Calculated properties

crystal & space group & system & method & N(E) within ~0.4 eV of E_F [states/eV per atom] \\
\hline
TaTi₅C₄Si₂ & P3m1, #156 & Ga_Si (12-fold site), dopant: Ga, 16.7% & DFT (PBEsol) & 0.301 \\